Calculated properties

[LDA] Ba2Sr2IrRhO8 (Amm2) (remark: doubtful: it includes the strain energy of another functional's geometry): energy of mixing from BaSrIrO4 and BaSrRhO4 in the I4mm structure = -6.820 meV/atom